First-principles data

* ordered Sn2Se2.5S0.5 in P2/m, No. 10: HSE12s (remark: doubtful: it includes the strain energy of another functional's geometry) mixing energy relative to Sn2Se3 and Sn2S3 in the R-3m structure 2.033 meV atom⁻¹
* ordered Sn2Se1.5S1.5 in P2/m, No. 10: PET-MAD-S 1.6 (machine-learned potential) (remark: doubtful: it includes the strain energy of another functional's geometry) mixing energy relative to Sn2Se3 and Sn2S3 in the R-3m structure 5.727 meV atom⁻¹
* ordered Sn2Se0.5S2.5 in Pm, No. 6: HSE06 (remark: doubtful: it includes the strain energy of another functional's geometry) mixing energy relative to Sn2Se3 and Sn2S3 in the R-3m structure -0.732 meV atom⁻¹